Calculated properties

At the r2SCAN+rVV10 level, cobalt(II) bromide (Pnnm) shows a volume of 23.2 Å³ per atom.